wurtzite Al0.67Sc0.33N with C and O substituting for 2.08% and 2.08% of the anions, respectively, zero external stress, single Al32Sc16CN46O SQS cell, concerted ferroelectric switching via layered hexagonal geometry by r2SCAN meta-GGA (remark: the same calculation in r2SCAN+rVV10 missed its lab check; real films switch at far lower fields) -> intrinsic coercive field from the path's steepest slope (forward) 13.6 MV/cm, intrinsic coercive field from the path's steepest slope (backward) 12.1 MV/cm
a-Al2O3 (7.2 OH/nm²), C atom (bonded to 3 H and C; 5.2 Å above the adsorbate-free surface's top heavy atom; one of 3 alike) of intact adsorbed Hf(NEtMe)4, θ = 0.45 nm⁻² by r2SCAN ΔSCF on r2SCAN+rVV10 geometries (remark: not checked against measurements; one small patch, and a learned potential made the glass; the surface is metastable, as it has a lower form; at best metastable, as a reacted form is lower) -> core-level C 1s binding-energy shift (relative to C bonded to 3 H and C in gaseous Hf(NEtMe)4) 0.01 eV, initial-state part of the C 1s shift (relative to C bonded to 3 H and C in gaseous Hf(NEtMe)4) 0.57 eV, final-state (screening) part of the C 1s shift (relative to C bonded to 3 H and C in gaseous Hf(NEtMe)4) -0.56 eV